{"compound": "bare W(110)", "system": "F atom (bonded to 2 W of the surface; one of 2 alike) of reacted XeF2 (split into Xe (on W) and 2 × F (on W)), coverage 0.88 per nm²", "method": "r²SCAN+rVV10", "remark": "other products may be lower", "shortest bond length F-W (to the surface) [Å]": 2.11, "longest bond length F-W (to the surface) [Å]": 2.13, "height above the adsorbate-free surface's top heavy atom [Å]": 1.6}